Computed values

| formula | system | functional | remark | segregation energy relative to the middle of the film (negative if favorable) [eV per N] |
|---|---|---|---|---|
| freestanding (-111)-oriented monoclinic HfO2 (P21/c) thin film with a thickness of 6 cation layers | bare, doped with 1 N for O and 1 F for O per 44 Å² cell, dopants in the second cation layer | r²SCAN on r²SCAN+rVV10 geometries | the same calculation in r2SCAN+rVV10 missed its lab check | -0.137 |